| Compound | Symmetry | System | Method | Remark | Electron affinity [eV] | expt. |
|---|---|---|---|---|---|---|
| Sn$_2$Sb$_2$Te$_5$ | Cm | (010)-oriented surface, slab thickness = 12.4 Å | r²SCAN | - | 4.04 | - |
| rhombohedral cadmium metastannate | - | (0001)-oriented surface, slab thickness = 10.0 Å | PBE+D3 | - | 4.82 | - |
| NaLaO$_2$ (sodium lanthanum oxide) | - | (110)-oriented slab, roughly 8 angstroms thick | GGA-PBE | - | 1.69 | - |
| Ge3SSeTe | Cm | (010) surface, 7.9 Å film | LDA | - | 4.28 | - |
| ordered Sn$_{0.5}$Ge$_{0.5}$O$_2$ | I4$_1$md | (110)-oriented surface, slab thickness = 9.2 Å | GGA-PBE | - | 6.45 | - |
| CuPt-type In$_{0.5}$Ga$_{0.5}$As | - | (11$\bar{2}$0)-oriented surface, slab thickness = 4.2 Å | HSEsol | - | 3.48 | - |
| SnSSe | - | two-dimensional (2D) nanosheet | HSE06@PBE | doubtful | 4.92 | - |
| ordered Mg$_{0.2}$Zn$_{0.8}$S | R3m | (11$\bar{2}$0)-oriented surface, slab thickness = 7.6 Å | PBEsol+D3(BJ) | - | 3.09 | - |
| half-Heusler PdScSb | - | (110)-oriented surface, slab thickness = 4.4 Å | BLYP | - | 3.25 | - |
| beta-silicon nitride | - | (0001)-oriented surface, slab thickness = 4.4 Å | GGA-PBE | - | 4.59 | Si3N4 (amorphous): electron affinity = 2.1 eV |
| rhombohedral Bi2Se3 | R-3m | sheet, 3 layers | PBE+D3(BJ) | - | 5.11 | - |
| Al2PSb | P3m1 | (11-20) surface, 12.3 Å film | HSE06@PBE | - | 3.71 | - |
| NaSi$_2$N$_3$ | Cmc2$_1$ | (110)-oriented surface, slab thickness = 14.3 Å | GGA-PBEsol | - | 1.29 | - |
| chalcopyrite GaP$_{0.5}$As$_{0.5}$ | - | (110)-oriented surface, slab thickness = 13.7 Å | PBE+D3 | - | 4.26 | - |
| zinc-blende Si$_{0.5}$Ge$_{0.5}$ | - | (110)-oriented surface, H-terminated 5.9 Å slab | HSE06@PBE | - | 2.87 | - |
| Zn3CdCl8 | R-3m | sheet, 2 layers | r2SCAN+D3(BJ) | - | 3.24 | - |
| hexagonal yttrium oxide | P$\bar{3}$m1 | (0001)-oriented surface, slab thickness = 5.9 Å | r²SCAN | - | 2.20 | Y2O3 (Ia-3): electron affinity = 1.84 eV |
| ordered AlP$_{0.2}$As$_{0.8}$ | R3m | (11$\bar{2}$0)-oriented surface, slab thickness = 6.0 Å | GGA-PBE | - | 5.04 | - |
| KLaTi2O6 | I-42m | (100) surface, 8.2 Å film | GGA-PBEsol | - | 3.80 | - |
| Bi$_2$OS$_2$ | - | two-dimensional (2D) nanosheet | LDA | - | 4.39 | - |
| wolframite indium tantalate | - | (001)-oriented surface, slab thickness = 10.3 Å | GGA-PBEsol | - | 4.06 | - |
| ordered Hf$_{0.5}$Zr$_{0.5}$O$_2$ | I4$_1$/a | (110)-oriented surface, slab thickness = 5.4 Å | GGA-PBEsol | - | 2.44 | - |
| ordered Sc$_{0.75}$Al$_{0.25}$N | C2/m | (010)-oriented surface, slab thickness = 6.2 Å | HSE03 | doubtful: the cells may differ in a second way, such as a distortion that only some of them made, so their differences needn't come from the stated change | 1.96 | - |
| InBNP | P3m1 | (11-20) surface, 5.1 Å film | HSE03 | - | 4.38 | - |